First-principles data

β-silicon nitride, P on the Si site paired with P on the Si site (P_Si–P_Si), net spin moment: 0 μB for charge +2, 1 μB for charge +1
functional: r²SCAN
remark: one charge is never the lowest (negative U); the pair isn't bound at some charges; other motions may carry the capture; such barriers missed their lab check, and real ones can be far lower
Marcus barrier for electron capture in charge state +2: 0.07 eV